Calculated properties

Formula & Symmetry & Method & Result & measured \\
\hline
orpiment (arsenious sulfide) & - & optB86b-vdW & density 3.57 g/cm3; signed distance to the hull of all other phases (positive above) -28 meV atom⁻¹ & density = 3.46 g/cm³ (orpiment, monoclinic) \\
Sr$_4$Hf$_3$O$_{10}$(110) surface & No. 139 & DFT (r2SCAN) & γ$_{surf}$ 1.21 J/m^2 & - \\
Sc$_5$Rh$_2$(310) surface & No. 15 & DFT (r2SCAN) & electron work function 3.52 eV & - \\
CaY$_2$S$_2$F$_4$ & No. 139 & DFT (r2SCAN) & density 4.33 g/cm3; signed distance to the hull of all other phases (positive above) 8 meV atom⁻¹; cohesive energy (E$_{coh}$) 5.83 eV/atom & - \\